{"formula": "Al4Fe7Ge6", "sg": "Im-3m, no. 229", "case": "substitutional Hg impurity at the Al site (HgAl), on 1 of 8 sublattice sites", "xc": "GGA-PBEsol", "cell length a [Å]": 7.665, "mean dopant–neighbour distance over the 12 closest atoms [Å]": 2.761, "relative change in mean atomic volume [%]": 1.514}
{"formula": "MoPd12Sn3", "sg": "P4/mmm, no. 123", "xc": "r²SCAN", "cell length a [Å]": 3.977, "c [Å]": 15.93}